DFT results

Calculations on 3R-NbSe₂ (-0.5% (0001) biaxial strain) with LAK yield a density of states within about 0.2 eV of the Fermi energy of 0.881 states/eV per atom and an avg. Fermi velocity v_F of 2.391 10⁵ m/s.

Calculations on RbCO₃ [R3̄c] with HISS (remark: doubtful: the average over energy may be far from the value at the Fermi level itself, and can even change the other way) yield a density of states within about 0.2 eV of the Fermi energy of 1.098 states/eV per atom.